| compound | symmetry | method | average energy of a set of vacancies [eV] |
|---|---|---|---|
| intermetallic CaAu | Cmcm, No. 63 | r2SCAN | 1.14 |